DFT results

Within r²SCAN+rVV10, monoclinic Na3Np2SbTe6 [C2/m] is found to have an electron density of states mass of 0.93 m_e, an effective density of conduction states at 300 K of 2.3e+19 per cm³, a distance to the next conduction band of its spin of 0.01 eV, a hole mass of 5.6 m_e, a hole density of states mass of 5.7 m_e and an effective density of valence states at 300 K of 3.4e+20 per cm³.
Within r²SCAN+rVV10, wurtzite ZnTe [P63mc] is found to have an electron density of states mass of 0.12 m_e, an effective density of conduction states at 300 K of 1.1e+18 per cm³, a distance to the next conduction band of 0.05 eV, a hole mass of 0.72 m_e, a hole density of states mass of 1.1 m_e and an effective density of valence states at 300 K of 3.1e+19 per cm³. In the lab, ZnTe (phase not stated) shows a hole mass of 0.6 m_e (300 K, zincblende and wurtzite not distinguished).
LiFe(PO4)(OH) [P-1] was studied in r²SCAN+U, where its electron density of states mass equals 22 m_e, its effective density of conduction states at 300 K equals 2.6e+21 per cm³, its distance to the next conduction band of its spin equals 0.02 eV, its hole mass equals 5.9 m_e, its hole density of states mass equals 9.5 m_e and its effective density of valence states at 300 K equals 7.4e+20 per cm³.
triclinic C14H18O12S2Zn [P-1] was studied in r²SCAN+rVV10, where its electron density of states mass equals 5.5 m_e, its effective density of conduction states at 300 K equals 3.3e+20 per cm³, its distance to the next conduction band equals 0.08 eV, its hole mass equals 4.3 m_e, its hole density of states mass equals 4.3 m_e and its effective density of valence states at 300 K equals 2.3e+20 per cm³.
orthorhombic KCuHfSeS2 [Cmcm] was studied in DFT-r2SCAN, where its electron density of states mass equals 2.3 m_e, its effective density of conduction states at 300 K equals 8.9e+19 per cm³, its distance to the next conduction band equals 0.00 eV, its hole mass equals 0.57 m_e, its hole density of states mass equals 1.4 m_e and its effective density of valence states at 300 K equals 4e+19 per cm³.
triclinic C10H9CuN3O6PV [P-1] was studied in r²SCAN+rVV10, where its electron density of states mass equals 6.6 m_e, its effective density of conduction states at 300 K equals 4.3e+20 per cm³, its distance to the next conduction band of its spin equals 0.00 eV, its distance to the conduction bottom of the other spin equals 1.02 eV, its hole mass equals 8.3 m_e and its hole density of states mass equals 4.3 m_e.
rhombohedral Mn7F16 [R-3] was studied in r²SCAN+U, where its electron density of states mass equals 13 m_e, its effective density of conduction states at 300 K equals 1.1e+21 per cm³, its distance to the next conduction band of its spin equals 0.00 eV, its hole mass equals 7.9 m_e, its hole density of states mass equals 10 m_e and its effective density of valence states at 300 K equals 8.3e+20 per cm³.
monoclinic RbH2PO3Se [Cm] was studied in DFT-r2SCAN, where its electron density of states mass equals 0.44 m_e, its effective density of conduction states at 300 K equals 7.3e+18 per cm³, its distance to the next conduction band equals 1.43 eV, its hole mass equals 4.6 m_e, its hole density of states mass equals 7.9 m_e and its effective density of valence states at 300 K equals 5.5e+20 per cm³.
tetragonal Rb2NaEuF6 [I4/m] was studied in DFT-r2SCAN, where its electron density of states mass equals 25 m_e, its effective density of conduction states at 300 K equals 3.1e+21 per cm³, its distance to the next conduction band of its spin equals 4.53 eV, its distance to the conduction bottom of the other spin equals 3.72 eV, its hole density of states mass equals 21 m_e and its effective density of valence states at 300 K equals 2.5e+21 per cm³.
Within r²SCAN+rVV10, cubic Ba2AgAs [Fm-3m] is found to have an electron density of states mass of 0.83 m_e, an effective density of conduction states at 300 K of 1.9e+19 per cm³, a distance to the next conduction band of 0.66 eV, a hole mass of 0.30 m_e, a hole density of states mass of 1.4 m_e and an effective density of valence states at 300 K of 4.2e+19 per cm³.
Within DFT-r2SCAN, orthorhombic SrSmCuSe2S [Cmcm] is found to have an electron density of states mass of 0.62 m_e, an effective density of conduction states at 300 K of 1.2e+19 per cm³, a distance to the next conduction band of 0.41 eV, a hole mass of 1.0 m_e, a hole density of states mass of 1.3 m_e and an effective density of valence states at 300 K of 3.8e+19 per cm³.
monoclinic BaSb2F8 [C2/m] was studied in r²SCAN+rVV10, where its electron density of states mass equals 1.1 m_e, its effective density of conduction states at 300 K equals 2.7e+19 per cm³, its distance to the next conduction band equals 1.08 eV, its hole mass equals 3.0 m_e, its hole density of states mass equals 6.0 m_e and its effective density of valence states at 300 K equals 3.7e+20 per cm³.
Within DFT-r2SCAN, SrLa2RhO6 [P21/c] is found to have an electron density of states mass of 7.8 m_e, an effective density of conduction states at 300 K of 5.5e+20 per cm³, a distance to the next conduction band of its spin of 0.00 eV, a distance to the conduction bottom of the other spin of 1.87 eV, a hole mass of 2.7 m_e and a hole density of states mass of 1.6 m_e.
triclinic C11H12N2S [P-1] was studied in r²SCAN+rVV10, where its electron density of states mass equals 7.4 m_e, its effective density of conduction states at 300 K equals 5.1e+20 per cm³, its distance to the next conduction band equals 0.01 eV, its hole mass equals 5.5 m_e, its hole density of states mass equals 12 m_e and its effective density of valence states at 300 K equals 1e+21 per cm³.
Within DFT-r2SCAN, PdZrF6 [R-3] is found to have an electron density of states mass of 25 m_e, an effective density of conduction states at 300 K of 3e+21 per cm³, a distance to the next conduction band of its spin of 0.01 eV, a hole mass of 13 m_e, a hole density of states mass of 14 m_e and an effective density of valence states at 300 K of 1.3e+21 per cm³.
Within r²SCAN+rVV10, CdZn2AsI3 [Pm] is found to have an electron density of states mass of 0.17 m_e, an effective density of conduction states at 300 K of 1.7e+18 per cm³, a distance to the next conduction band of 0.69 eV, a hole mass of 0.49 m_e, a hole density of states mass of 0.88 m_e and an effective density of valence states at 300 K of 2.1e+19 per cm³.